ZrHfSe$_{10}$ (Amm2) by SCAN+rVV10 -> enthalpy of mixing ΔH$_{mix}$ from the Cmcm end members ZrSe$_{5}$ and HfSe$_{5}$ 0.207 meV/atom